Calculated properties

Si0.5Ge0.5(100) with each Si–Ge dimer capped by OH at Si and H at Ge, alternating sides along the row, etch step (*Ge)(*GeH)(*Si)Si(OH) + HBr(g) → (*Ge)(*GeH)SiBr(OH) + *SiH (HBr breaking the Si-Si back bond), at the Si that starts bonded to O at 1.66, Si at 2.36, Ge at 2.40 and Ge at 2.47 Å, whose 2.36 Å bond breaks, 1.22 nm² cell by transition-state theory on rev-vdW-DF2//r2SCAN+rVV10 (remark: r2SCAN+rVV10 missed its lab check on barriers; a lower path may exist; one random arrangement of the alloy; other bonds change too) => decadic logarithm of the barrier-crossing frequency per vacant site in s⁻¹ from the gas at 1 Torr and 25 °C -8.3, decadic logarithm of the barrier-crossing frequency per vacant site in s⁻¹ from the gas at 1 Torr and 250 °C -3.7, decadic logarithm of the barrier-crossing frequency per vacant site in s⁻¹ from the gas at 1 Torr and 600 °C -1.1, log₁₀[k(25 °C)/s⁻¹] for reaction from the adsorbed complex -4.9, log₁₀[k(250 °C)/s⁻¹] for reaction from the adsorbed complex 2.8, log₁₀[k(600 °C)/s⁻¹] for reaction from the adsorbed complex 6.9
Cl-terminated Si(001)-(2×1) under +1.5% in-plane strain, reaction H2(g) + Cl* → H* + HCl(g) (exchange with a surface group; the two bonds swap partners) at a surface Si atom, 2.44 nm² cell by transition-state theory on rev-vdW-DF2//r2SCAN+rVV10 (remark: not checked against measurements) => log10 of the number of barrier crossings per second per free site from the gas at 1 Torr, 400 °C -9.8, log10 of the number of barrier crossings per second per free site from the gas at 1 Torr, 600 °C -6.6, log10 of the number of barrier crossings per second per free site from the gas at 1 Torr, 800 °C -4.5, log10 of the number of barrier crossings per second per free site from the gas at 1 Torr, 1000 °C -3.1
OH-terminated α-quartz SiO2(0001) (9.7 geminal silanols/nm²), etch step (*O)2Si(OH)2 + HBr(g) → (*O)2SiBr(OH) + H2O(g) (HBr replacing OH), 1.44 nm² cell by transition-state theory on r2SCAN+rVV10 (remark: this method missed its lab check on barriers) => common logarithm of the reaction frequency per free site in s⁻¹ at 25 °C, gas supplied at 1 Torr -12.4, common logarithm of the reaction frequency per free site in s⁻¹ at 250 °C, gas supplied at 1 Torr -6.2, common logarithm of the reaction frequency per free site in s⁻¹ at 600 °C, gas supplied at 1 Torr -2.8, log10 of the rate coefficient in s⁻¹ for crossing the activation barrier from the adsorbed state, 25 °C -6.8, log10 of the rate coefficient in s⁻¹ for crossing the activation barrier from the adsorbed state, 250 °C 1.0, log10 of the rate coefficient in s⁻¹ for crossing the activation barrier from the adsorbed state, 600 °C 5.2